formula & space group & system & functional & remark & result \\
\hline
Cs2Ni2O12Se3 & No. 198 & temperature: 300 & Boltzmann equation in r²SCAN+U & - & mean phonon Γ/ω (r2SCAN+U, 300 K) 4.2 %; off-diagonal share of the phonon thermal conductivity at room temperature (Hubbard-corrected r2SCAN) 36 % \\
Cs2Rb3KTa2O8 & R3 & - & r2SCAN & without LO-TO splitting & maximum zone-center phonon frequency (no LO-TO splitting) 841 cm-1 \\
CsSrInS3 & Cmcm & - & vdW-DF3-opt2 & - & net spin moment 0.0 Bohr magnetons per atom \\
ZrSnO3 & R-3 & - & r2SCAN & - & net spin moment 0.0 Bohr magnetons per atom \\
Hf3Os2Ru & No. 65 & - & r2SCAN & - & electron-phonon resistivity at 300 K 5 μΩ·cm \\
La8Ga2Ti2O19 & Pm & - & HSE06, of the electrons alone, at long wavelengths & - & birefringence 0.023; refractive index n 1.941 \\
NaO2Ta & No. 187 & wavelength: 589 & HSE06 with independent particles & - & ion-clamped IPA dielectric constant computed on HSE06 bands 6.23 \\
CaZn2N2 & P-3m1 & - & r2SCAN & - & mean atomic volume 12 A^3/atom \\
Cu2GaZn3 & No. 164 & - & r2SCAN & - & net spin moment 0.0 Bohr magnetons per atom \\
LiTi4O5 & I4/m & - & r2SCAN & - & bulk modulus 202 GPa \\
CuHf & No. 129 & - & r²SCAN, quasi-harmonic to first order & - & r²SCAN orientation-averaged coefficient of linear thermal expansion at room temperature 9.6 ppm/K; r²SCAN mean coefficient of linear thermal expansion (CLTE) between 300 and 1000 K 10.0 ppm/K; Grüneisen γ (300 K, r²SCAN) 1.59; αV BT (300 K, r²SCAN) 3.86 MPa/K \\
Li7Si2 & P-3m1 & (10-10) surface & r2SCAN & - & surface energy per unit area 0.6 J m⁻² \\
CdGeTe2 & Pnma & - & r²SCAN+rVV10 & - & bulk modulus 26 GPa \\
β-OPPrZn & No. 166 & - & G0W0@r²SCAN & 4f levels left out & minimum over k of Ec(k) − Ev(k) in r2SCAN-based G0W0 2.09 eV; Eg,dir − Eg (G0W0 on r2SCAN) 0.00 eV \\
S5SbSe & No. 1 & - & HSE06 with spin-orbit coupling, on the junction's k-mesh & - & theoretical junction material's electronic gap including spin–orbit effects 2.35 eV \\
O6SSb2 & No. 15 & - & r2SCAN & - & mean atomic volume 14 A^3/atom \\
alpha-germanium telluride & No. 160 & (0001) surface plane & r2SCAN & may be polar & surface energy per unit area 0.2 J m⁻² \\
Ba2Sn3O8 & C2/m & - & HSE06 & - & theoretical E_gap 3.9 eV \\
alphaII-vanadyl phosphate & - & - & r²SCAN+rVV10 & - & crystallographic density Dx 3.51 g/cc; energy relative to competing phases -80 meV per atom; cohesion energy 5.72 eV atom⁻¹ \\
Ca2O8Pt3 & No. 166 & temperature: 300 & r2SCAN & - & highest principal lattice thermal conductivity (LTC) at room temperature from an r2SCAN phonon BTE calculation 32.43 W/(m·K); mean κ_lat at room temperature with no phonon–isotope scattering (r2SCAN phonon BTE) 27.26 W/(m·K); Γ_4ph/Γ_total of heat-carrying phonons at room temperature (r2SCAN, BTE) 2.9 %; phonon MFP at 50% of cumulative κL at room temperature from the Boltzmann transport equation with r2SCAN 116.4 nm; lattice contribution to the thermal conductivity along a at room temperature (Boltzmann transport, r2SCAN functional) 32.43 W/(m·K); lattice thermal conductivity along the b axis at room temperature (BTE, r2SCAN) 32.43 W/(m·K) \\
ordered Ba0.5Sr0.5LaGaO4 & No. 4 & temperature: 300 & Boltzmann equation in PET-MAD, on a structure that the potential relaxed and DFT didn't & - & isotropic average of the lattice thermal conductivity κl at room temperature from MLP-based BTE calculations 1.27 W/(m·K); highest principal lattice thermal conductivity at room temperature from the Peierls–Boltzmann equation with a machine-learned force field 1.51 W/(m·K); phonon thermal conductivity κph in the direction where it is lowest, from the Boltzmann equation with an ML potential at room temperature 1.11 W/(m·K); lattice thermal conductivity anisotropy ratio κ_max/κ_min at room temperature (BTE, machine-learned potential) 1.36; κL,avg (300 K, isotopically pure, BTE, MLIP) 1.27 W/(m·K); phonon ⟨Γ/ω⟩ at room temperature (MLIP, BTE) 5.21 % \\
HfMnCo4Al2 & P4/mmm & (113) surface & r2SCAN & - & surface energy per unit area 2.5 J m⁻² \\
RbTl3V2O6 & Pm & temperature: 300 & Boltzmann equation in PET-OMat, on a structure that the potential relaxed and DFT didn't & - & phonon ⟨Γ/ω⟩ at room temperature (MLIP, BTE) 9.60 % \\
Al5SiZr2 & No. 11 & - & r2SCAN & - & r2SCAN resistivity of a square wire of width 8 nm at room temperature, including any spin-orbit correction 28.4 μΩ·cm; electron transport relaxation time τtr at room temperature (Drude model, r2SCAN, incl. any SOC correction) 23.9 fs; Ziman resistivity ρe-ph at T = 77 K (r²SCAN plus SOC correction, if any) 1.39 μΩ·cm; Drude plasma frequency calculated with r2SCAN 3.95 eV; r2SCAN phonon-limited temperature coefficient of resistivity α at room temperature with any correction for spin-orbit coupling 0.396 % per K; ratio of worst-direction to best-direction resistivity in r2SCAN, after any SOC correction 1.07 \\